First-principles data

formula; functional; remark; lg(k_fwd/s⁻¹) at 200 °C; lg(k_fwd/s⁻¹) at 300 °C; lg(k_fwd/s⁻¹) at 400 °C; log₁₀(k_−1/s⁻¹), reverse step, per site with θ = 1 for each reacting adsorbate, T = 300 °C; base-10 logarithm of the reactive sticking coefficient at 300 °C
CH3OH* → CH2OH* + H* on Co(0001); harmonic transition-state theory on rev-vdW-DF2; this method missed its lab check on barriers; 4.4; 5.7; 6.7; 5.9; -5.6